First-principles data

scalar-relativistic CCSD(T) gives an isolated pair of neutral F and Mn atoms (lowest electronic state found, head-on collision, by centre-of-mass energy) (remark: not checked against measurements) a r_min at 1 eV of 1.351 angstrom, a r_min at 3 eV of 1.297 angstrom, a r_min at 10 eV of 1.179 angstrom, a r_min at 30 eV of 1.000 angstrom, a r_min at 100 eV of 0.755 angstrom and a r_min at 300 eV of 0.564 angstrom.
harmonic transition-state theory on r²SCAN+rVV10//rev-vdW-DF2 predicts that the decomposition of chemisorbed or physisorbed CH2C to surface-bound CHC and H on Hf/N-terminated HfN(100) (remark: the same calculation in rev-vdW-DF2 missed its lab check on barriers; the program warned about an electronic state) has a log10 of the forward rate coefficient in s⁻¹ at 200 °C of 10.5, a log10 of the forward rate coefficient in s⁻¹ at 300 °C of 11.0, a log10 of the forward rate coefficient in s⁻¹ at 400 °C of 11.3 and a log10 of the reverse rate constant in s⁻¹ at 300 °C, per site at unit coverages of 6.0.
HSE06 hybrid DFT predicts that the H_i–v_Al pair in w-aluminum nitride (most stable configuration of each charge state) (remark: not checked against measurements) has a Fermi level above EV at which the stable charge state changes between -1 and -2, for a hydrostatic volume change of -1.5% of 2.326 eV, a Fermi level above EV at which the stable charge state changes between -1 and -2, for a hydrostatic volume change of +1.5% of 2.274 eV, an ε(-1/-2) − E_VBM at -2% biaxial (001) strain of 2.491 eV, an ε(-1/-2) − E_VBM at +2% biaxial (001) strain of 2.058 eV, a thermodynamic transition level (-1/-2) relative to the valence band maximum, uniaxial stress along [100] giving -1% strain, energetically preferred orientation of 2.342 eV and a thermodynamic transition level (-1/-2) relative to the valence band maximum, uniaxial stress along [100] giving +1% strain, energetically preferred orientation of 2.259 eV.
BEEF-vdW on rev-vdW-DF2 geometries gives an ordered monolayer of the thiol C7H8S (R-SH → RS* + ½ H2, R = benzyl) on bare (111)-oriented copper surface (3.64 × 10¹⁴ molecules/cm², 1 per cell) (remark: not checked against measurements; without the metal adatoms that real thiolates bind) a reaction energy per molecule relative to the uncoated surface and gas-phase molecules (negative = favorable) of -1.06 eV.
r2SCAN meta-GGA gives an O atom (bonded to 2 In, 1 Ga and 1 Zn; 2.74 Å from the defect) at interstitial H (charge -1; as H on metal; nearest metals In at 1.9 Å, In at 1.9 Å, Ga at 2.8 Å, Ga at 2.8 Å and Zn at 3.2 Å) in InGaZnO4 (amorphous) (remark: not checked against measurements; a learned potential made the glass; usually not the lowest form at this charge; includes a lasting rearrangement of the glass; without the cell's charged background, about 0.2 eV higher per unit of positive charge; with the core hole its sign may differ) an initial-state O 1s core-level shift (CLS) from the mean O binding energy in the defect-free film of 0.36 eV and a ΔEB(O 1s, initial state) with respect to the same site in the defect-free cell of -0.38 eV.
r²SCAN + defect scattering theory predicts that a P_Co center in cobalt monosilicide [P2_13] (remark: not checked against measurements; only the initial slope, as a whole at.% may add far less; may not be converged with the cell's size) has a specific residual resistivity (dilute limit) of 2390 μΩ cm per at.%.
r²SCAN-D4//ωB97X-D3(BJ) predicts that gaseous MoCl2(OMe)⁺ (triplet, cation of: dichloro(methoxo)molybdenum) (remark: the singlet is spin-contaminated, so the true gap is probably about twice this) has a singlet–triplet splitting ΔEST (singlet minus triplet, no ZPE) of 0.21 eV.
HSE06+rVV10 on r²SCAN+rVV10 geometries predicts that single Al atom on free-standing ML 1H-MoS2 with a pair of nearest-neighbour vacant S columns (remark: the same calculation in r2SCAN+rVV10 missed its lab check) has an adsorption energy at the most stable site, relative to the isolated atom (positive = bound) of 3.62 eV, a ΔETS for atom permeation, referenced to the gas-phase atom of -2.60 eV, a ΔE_min (ref. adatom on pristine sheet) of -1.93 eV and an energy relative to an adatom on the pristine sheet at the transition state for passing through of -0.91 eV.